{"formula": "α-Ta2C(10-10)", "sg": "P-3m1, #164", "case": "8.0 Å film", "xc": "DFT-LDA", "work function Φ [eV]": 3.40}
{"formula": "PdBi(11-20)", "sg": "P63/mmc, #194", "case": "4.3 Å film", "xc": "DFT (PBEsol)", "work function Φ [eV]": 3.76}